- BaZnOTe (P63mc, hexagonal): r2SCAN ΔEf -1.86 eV atom⁻¹